| Crystal | Symmetry | Case | Functional | Remark | p-orbital spin population in the atom's PAW sphere [electrons] |
|---|---|---|---|---|---|
| HfO2 | Pca21 | Al on Hf's site next to N on O's site, charge -1, spin 1/2, on the O site with 3 Hf at a mean 2.10 Å, about C1 symmetry, nucleus: O with 3 Hf at 2.04 to 2.14 Å, 2.88 Å from the atom with the most spin | HSE06 hybrid DFT | the electron may be partly the host's own | 0.015 |
| HfSiO4 | I41/amd | Si on Hf's site next to Si on Hf's site, charge -1, spin 1/2, about C1 symmetry, nucleus: O with 2 Si at 1.64 to 2.07 Å and 1 Hf at 2.18 Å, 2.07 Å from the atom with the most spin | HSE06 hybrid DFT | this charge is never the stable one | 0.049 |
| HfZrO₄ | Pc | Ti(Hf)–C(O), polar orthorhombic phase, Hf and Zr in alternate (001) planes, charge -1, spin 1/2, on the O site with 2 Hf and 1 Zr at a mean 2.11 Å, about C1 symmetry, nucleus: O with 2 Hf at 2.04 to 2.15 Å and 1 Zr at 2.15 Å, 2.72 Å from the atom with the most spin | HSE06 hybrid DFT | this charge is never the stable one | 0.030 |
| alpha-quartz SiO₂ | P3₂21 | P(Si)–Hf(Si), charge 0, spin 1/2, about C1 symmetry, nucleus: O with 1 Si at 1.63 Å, 1 P at 1.73 Å and 1 Hf at 2.82 Å, 1.73 Å from the atom with the most spin | HSE06 hybrid DFT | this charge is never the stable one | 0.128 |
| cubic Y₂O₃ | - | Sb(Y) defect, charge +1, spin 1/2, on the Y site with 6 O at a mean 2.28 Å, about C3 symmetry, nucleus: O with 1 Sb at 2.12 Å and 3 Y at 2.32 to 2.40 Å, 2.12 Å from the atom with the most spin, mean of 3 alike | HSE06 hybrid DFT | this charge is never the stable one | 0.062 |
| MgO | - | Zn(Mg) defect, charge +1, spin 1/2, about D2h symmetry, nucleus: O with 1 Zn at 2.02 Å and 5 Mg at 2.13 to 2.23 Å, with the most spin, mean of 2 alike | HSE06 hybrid DFT | - | 0.204 |
| rutile TiO₂ | - | Co(Ti) defect, charge +2, spin 3/2, about Cs symmetry, nucleus: O with 3 Ti at 1.94 to 1.97 Å, 3.31 Å from the atom with the most spin, mean of 2 alike | HSE06 hybrid DFT | a lower, rearranged state exists | 0.017 |
| beta-Ga₂O₃ | - | Ag(Ga) defect, charge 0, spin 1, on the Ga site with 6 O at a mean 2.00 Å, about Cs symmetry, nucleus: O with 3 Ga at 1.86 to 2.05 Å and 1 Ag at 2.18 Å, 2.18 Å from the atom with the most spin, mean of 2 alike | HSE06 hybrid DFT | - | 0.131 |
| β-Si₃N₄ | - | Hg(Si) defect, charge -3, spin 1/2, about Cs symmetry, nucleus: N with 3 Si at 1.74 to 1.75 Å, 3.33 Å from the atom with the most spin, mean of 2 alike | HSE06 hybrid DFT | this charge is never the stable one | 0.010 |
| hexagonal BN | - | V(B)–Be(B), at the measured lattice, charge -1, spin 1/2, about C1 symmetry, nucleus: N with 3 B at 1.43 to 1.44 Å, 2.39 Å from the atom with the most spin | HSE06 hybrid DFT | - | 0.030 |
| α-Al2O3 | R-3c | C on Al's site next to Ca on Al's site, charge -3, spin 1/2, about C1 symmetry, nucleus: O with 1 C at 1.46 Å and 3 Al at 1.88 to 2.07 Å, 1.46 Å from the atom with the most spin | HSE06 hybrid DFT | - | 0.026 |
| ZrSiO4 | I41/amd | La on Zr's site next to Y on Zr's site, charge 0, spin 1, about C1 symmetry, nucleus: O with 1 Si at 1.60 Å, 1 Y at 2.29 Å and 1 La at 2.40 Å, 5.61 Å from the atom with the most spin | HSE06 hybrid DFT | the defect's images may have set the spin's place | 0.309 |
| 4H-SiC | - | Sc(Si)–O(C), 4H polytype, charge 0, spin 1/2, on the hexagonal site of C and the quasi-cubic site of Si, about C1 symmetry, nucleus: O with 2 Si at 1.73 Å and 1 Sc at 2.05 Å, part of the defect, 2.54 Å from the atom with the most spin | HSE06 hybrid DFT | - | 0.051 |
| monoclinic ZrO₂ | - | Ag(Zr) defect, charge 0, spin 1/2, about C1 symmetry, nucleus: O with 3 Zr at 2.08 to 2.18 Å, 2.7 Å from the atom with the most spin | HSE06 hybrid DFT | a lower, rearranged state exists | 0.021 |
| wurtzite GaN | P63mc | Ca on Ga's site next to Zn on Ga's site, charge -1, spin 1/2, about Cs symmetry, nucleus: N with 4 Ga at 1.93 to 1.96 Å, 2.9 Å from the atom with the most spin, mean of 2 alike | HSE06 hybrid DFT | - | 0.030 |